First-principles data

[r2SCAN meta-GGA] MgZn2O3 (Pm), Cd substituting for Zn (site 4 of 4), 1 in 16: substitution energy = 1.11 eV
[WC] Hg3Zn5Te8 (Cm, no. 8), Cu substitutional on Zn (Cu_{Zn}) (site 3 of 4), sublattice concentration 1/10 (remark: doubtful: it includes the strain energy of another functional's geometry): substitution energy = 1.14 eV
[HSE06 hybrid DFT] Na5MoNO4 (Cmcm, no. 63), P substitutional on N (P_{N}), sublattice concentration 1/4: substitution energy = 0.77 eV
[DFT (PBEsol)] antiperovskite Y3AlC, Hg substitutional on Al (Hg_{Al}), sublattice concentration 1/8: substitution energy = 0.00 eV
[PBEsol+D3] NaLiCO3 (P-62m), Cl substituting for O (5-fold site), 1 in 18 (remark: doubtful: it includes the strain energy of another functional's geometry): substitution energy = 3.83 eV
[r2SCAN meta-GGA] SrIn2P2 (R-3m, no. 166), Sn substitutional on P (Sn_{P}), sublattice concentration 1/14 (remark: doubtful): substitution energy = 1.72 eV
[DFT (PBEsol)] SrB4O7 (Pmn21), N substituting for O (site 3 of 4), 1 in 28 (remark: doubtful: the cell isn't fully relaxed): substitution energy = 5.17 eV
[r2SCAN meta-GGA] Al3As2Sb (P1, no. 1), Zn substitutional on Al (Zn_{Al}) (site 4 of 6), sublattice concentration 1/12: substitution energy = 0.92 eV
[DFT (PBEsol)] triiron tetraoxide (Fe3O4) (I4_1/amd, no. 141), Si substitutional on Fe (Si_{Fe}) (4-fold site), sublattice concentration 1/12 (remark: doubtful: two programs disagree under PBEsol): substitution energy = -1.55 eV
[DFT-LDA] Ti3Al (P63/mmc), Mg substituting for Al, 1 in 6: substitution energy = 1.85 eV
[SevenNet-0 (machine-learned potential)] W3Mo5 (P4mm, no. 99), Nb substitutional on Mo (Nb_{Mo}) (site 2 of 4), sublattice concentration 1/20: substitution energy = -0.55 eV
[HSE06 hybrid DFT] beta-molybdenum digermanide (I4/mmm, no. 139), Ag substitutional on Ge (Ag_{Ge}), sublattice concentration 1/18: substitution energy = 2.53 eV